Simulation summary

formula & functional & remark & E$_{TS}$ − E$_{IS}$, with the reactants adsorbed separately as the initial state [eV] \\
\hline
the reaction HI* + O* → OH* + I* on Mo(110) & rev-vdW-DF2 & this method missed its lab check & 0.10 \\
CH$_2$C(C)C(CH)CH$_2$ + O → CH$_2$C(C)C(C)CH$_2$ + OH reaction with all species adsorbed on Ru(10-15) & rev-vdW-DF2 & this method missed its lab check & 1.45 \\